First-principles data

Task: estimate the DFT (PBEsol) result for randomly placed Mg atoms on Al sites in NiAl (Pm-3m) (25.0 per 100 lattice sites, or 50% of the Al sites).
Answer: typical Al–Al nearest-neighbor distance 2.91 Å, typical dNN(Al→Mg) 2.91 Å, typical dNN(Al→Ni) 2.45 Å, typical Mg–Mg nearest-neighbor distance 2.89 Å, typical dNN(Mg→Ni) 2.54 Å and typical Ni–Ni nearest-neighbor distance 2.77 Å

Q: What does harmonic transition-state theory on rev-vdW-DF2 give for the step H2O* → OH* + H* on DMBD-precovered Ru(0001) (1.3 DMBD/nm²) (1.59 nm² cell, dmbd: 2,3-dimethylbutadiene) (remark: this method missed its lab check on clean surfaces' barriers)?
A: The log₁₀ of the forward rate constant kf (s⁻¹) at 200 °C is 7.3, the log₁₀ of the forward rate constant kf (s⁻¹) at 300 °C is 8.3, the log₁₀ of the forward rate constant kf (s⁻¹) at 400 °C is 8.9 and the log10 of the reverse rate coefficient in s⁻¹ per surface site at 300 °C, for unit coverages of the reacting species is 4.2.

Q: What does r²SCAN+rVV10//rev-vdW-DF2 give for AlH2I on aluminum-terminated D0₂₃-structured ZrAl3(110) (remark: the same calculation in rev-vdW-DF2 missed its lab check)?
A: The adsorption energy E_ads (negative = bound) is -2.55 eV and the formation energy (reference species: Al(s), HI(g), H2(g)) is -2.54 eV.

Q: What does DD-r²SCAN give for Zr on Si's site next to Zr on Si's site in α-quartz SiO2 (P3221) (in its lowest form at each charge) (remark: the pair may not be bound; not checked against measurements)?
A: The relaxation volume of the defect with charge 0 is 41.5 Å3, the dE_f/dε for biaxial strain in the (001) plane, tension positive, q = 0 is -184 meV/%, the dE_f/dε for uniaxial stress ∥ [100] (ε > 0 in tension, q = 0, min. over orientations) is -121 meV/% and the strain derivative of the defect formation energy for uniaxial stress along [100] (tensile strain positive), charge state 0, maximum over defect orientations is -44 meV/%.

Task: estimate the r2SCAN meta-GGA result for interstitial tungsten (W_i) in monoclinic hafnium(IV) oxide (P2_1/c, monoclinic) (net spin moment: 0 μB for charge 0, 1 μB for charge -1) (remark: the spin is unsure; a lower electronic state was found; from an extrapolated curve; such values missed their lab check).
Answer: structural relaxation energy of the q = -1 state from the atomic positions of the q = 0 state 1.46 eV and SHR in charge state -1, from the geometry of charge state 0 61

Task: estimate the r²SCAN with semicore states result for a Zn atom (bonded to 4 O at 1.97 to 2.01 Å) in amorphous In-Ga-Zn oxide (In:Ga:Zn = 3:2:1) (defect-free, quenched sample 7) (remark: such values missed their lab check; a learned potential made the glass; the sign means little, as η is near 1).
Answer: ⁶⁷Zn C_Q -17.8 MHz

Task: estimate the PBEsol + non-self-consistent spin-orbit coupling on rescaled r²SCAN geometries result for a freestanding NW (wire axis ∥ [0001], D = 0.87 nm) of niobium disilicide (P6_222, hexagonal) (27 atoms per unit cell, composition Nb9Si18, T = 300 K, transport along the wire axis) (remark: not checked against measurements; partly reconstructed from the ideal cut; functionals differ widely on its moments; very sensitive to the Fermi level).
Answer: ballistic conductance 1.54 G₀, ballistic conductance normalised to cross-sectional area 0.201 ×10¹⁵ S/m², ballistic conductance per unit area normalised by its bulk value 0.572 and conductivity relative to bulk at the same constant relaxation time 0.139

Q: What does r²SCAN+rVV10 give for the band of the symmetric Hf-O stretch of O bonded to C and Hf (mixed with the motion of the slab's own bonds; one mode per cell) at the reacting site after the step O-H* + Hf(OMe)4 → O-Hf(OMe)3* + MeOH on hydroxylated α-Al2O3(0001) (15.3 bridging OH/nm²) (1.4 nm² surface cell) (remark: not checked against measurements; the product may have lower forms; less sure, as it couples to atoms that were held)?
A: The per-cell infrared absorption intensity for light polarized normal to the surface is 1.7 km/mol.